Ti2RuFeO6 (R3, #146), external pressure of 3 GPa | PBEsol | volume change -1.159 %